Calculated properties

| formula | space group | case | method | energy difference ΔE with respect to the unstrained lattice [meV atom⁻¹] | average in-plane stress (tensile positive) [GPa] |
|---|---|---|---|---|---|
| wurtzite silicon carbide | - | ε_biax = +3% in the (0001) plane, all other strains zero | EDIP (force field) | 32.47 | 16.12 |
| wurtzite gallium nitride | P6₃mc, no. 186 | ε_biax = -2.25% in the (0001) plane | DFT (LDA) | 16.37 | -10.87 |